Calculated properties

According to r²SCAN, tetragonal RaPb2BrF5 (P4/nmm) has a first-neighbor distance r(Pb–F) of 2.32 Å, a first-neighbor distance r(Ra–F) of 2.85 Å and a first-neighbor distance r(Pb–Br) of 3.46 Å. According to r²SCAN, Sr8Pd2Ga (Cm) has a worst-axis resistivity scaling figure of merit ρ0 × λ of 77.5 ×10⁻¹⁶ Ω m² and a charge-current spin polarization Pj of -46 %. At the r²SCAN level, half-Heusler HfRhSb (F-43m) shows an energy offset between the first and second valence bands of 0.00 eV. At the r2SCAN+U level, monoclinic Rb3Co2PaO6 (C2/m) shows a hull distance of 101 meV per atom, a D_calc of 6.39 g/cm³ and an E_form (SOC) of -2.119 eV per atom. According to HSE, rhombohedral Mn3FeSe6 (R3) has a calculated band-gap energy of 0.0 eV. According to r²SCAN, tetragonal Rh2PtZn (I-4m2) has a mean Bader effective charge QB of Rh of -0.05 e, a mean Bader effective charge QB of Pt of -0.51 e and a mean Bader effective charge QB of Zn of 0.61 e. According to r²SCAN, rhombohedral La3Pd8Ag (R3m) has a nearest-neighbour Pd–Pd distance of 2.70 Å, a first-neighbor distance r(La–Pd) of 3.03 Å and a first-neighbor distance r(Pd–Ag) of 3.05 Å. According to r2SCAN+U, monoclinic Ba2MnSi2O7 (C2/c) has a b-axis electron effective mass of 0.44 m_e, an electron effective mass along a direction 13° from [001] of 0.47 m_e and an effective mass of electrons at an angle of 13° to the normal of the (100) plane of 0.49 m_e.